| formula | system | theory | remark | result |
|---|---|---|---|---|
| dissociation of adsorbed MoOCl$_{3}$ into adsorbed MoOCl$_{2}$ and Cl on Mo(321) | - | RPBE//rev-vdW-DF2 | it probably has a faster way to split; no saddle, as the path falls straight to the products | proposed-path barrier height above the adsorbed initial state 0.06 eV; peak energy of the proposed reaction pathway with respect to the gaseous reactant -4.31 eV |
| Al(CH$_{3}$CH(CH$_{2}$)CH$_{3}$)(Cp)* decomposition to Al(Cp)* and CH$_{3}$CH(CH$_{2}$)CH$_{3}$* on IrAl(110) (Al/Ir-terminated) | - | optB88-vdW//rev-vdW-DF2 | the same calculation in rev-vdW-DF2 missed its lab check; no saddle, as the path falls straight to the products | proposed-path barrier height above the adsorbed initial state 1.10 eV |
| dissociation of adsorbed IrF$_{2}$ into adsorbed IrF and F on Ir(211) | - | optB88-vdW//rev-vdW-DF2 | the same calculation in rev-vdW-DF2 missed its lab check; no saddle was found on the path | proposed-path barrier height above the adsorbed initial state 0.05 eV |
| reaction Ru(CH3C(O)CHC(CH2)O)(acac)(CO)2* → Ru(acac)(CO)2* + CH3C(O)CHC(CH2)O* on Ru(0001) precovered with 15.7 Si per nm² | 1.59 nm² cell, acac: acetylacetonate | r2SCAN+rVV10//rev-vdW-DF2 | the same calculation in rev-vdW-DF2 missed its lab check on clean surfaces' barriers; an adsorbed state may be short-lived; the search may have missed a lower arrangement of the layer; the barrier may be far too high, as the top wasn't joined to the reactant; no saddle, as the path falls straight to the products; further bonds break past the saddle | proposed-path barrier height above the adsorbed initial state 0.24 eV |
| AlH(CH$_{3}$)Br(a) → AlH(CH$_{3}$)(a) + Br(a) on the Al-terminated (110) face of Al$_{3}$Ta | - | optB88-vdW//rev-vdW-DF2 | the same calculation in rev-vdW-DF2 missed its lab check; no saddle was found on the path; the top lies below the separated reactants or products | proposed-path barrier height above the adsorbed initial state 0.31 eV; peak energy of the proposed reaction pathway with respect to the gaseous reactant -1.71 eV |
| bond scission in SiBrCH₃* yielding SiCH₃* + Br* on hexagonal MoSi₂(101̄1) terminated by Si atoms | - | rev-vdW-DF2 | this method missed its lab check; the surface itself rearranges; no saddle, as the path falls straight to the products; the top lies below the separated reactants or products | proposed-path barrier height above the adsorbed initial state -0.01 eV |
| MoOCl(a) → MoCl(a) + O(a) on the Si-terminated (110) face of Mo$_{3}$Si | - | RPBE//rev-vdW-DF2 | no saddle was found on the path | proposed-path barrier height above the adsorbed initial state 0.85 eV |
| AlH$_{2}$Cl(ads) → AlH$_{2}$(ads) + Cl(ads) on NiAl(110) with mixed Al/Ni termination | - | rev-vdW-DF2 | this method missed its lab check; no saddle was found on the path | proposed-path barrier height above the adsorbed initial state 0.48 eV; peak energy of the proposed reaction pathway with respect to the gaseous reactant -1.49 eV |